MnFe2Co3 (P4/mmm, tetragonal)
functional: OFR2
ΔHf: -0.13 eV per atom